Computed values

- rutile O2Ti, Rh_Ti center, net spin 1 μB at charge 0 and 0 μB at charge -1: DFT-r2SCAN (remark: depends on the cell's size; the host also self-traps holes; such barriers missed their lab check, and real ones can be far lower) Marcus capture barrier (hole capture at charge -1) 0.01 eV